DFT results

- low-temperature orthorhombic lanthanum cuprate, -3% biaxial strain in the (001) plane: PBEsol+DMFT largest lasting moment of a d shell in the paramagnet 0.800 μB, largest instantaneous moment of a d shell 0.922 μB
- Bi2 Ge1 Hg1 (space group I-42d, #122), +1.6% uniaxial strain along [110]: r²SCAN mean transverse strain -0.555 %
- tetragonal strontium molybdate, at 8 GPa: HSE06+BSE binding energy of the lowest direct exciton 1.561 eV, energy of the lowest bright exciton 4.056 eV, refractive index at 589 nm with excitons 2.019; vs experiment: SrMoO4 (I41/a) at ambient pressure: refractive index 1.91 (at 589 nm)
- Co1 Mo1 Ti3 V3 (space group Fmmm, #69): SG4 (remark: doubtful: it includes the strain energy of another functional's geometry) energy relative to the R-3 order 10.51 meV/atom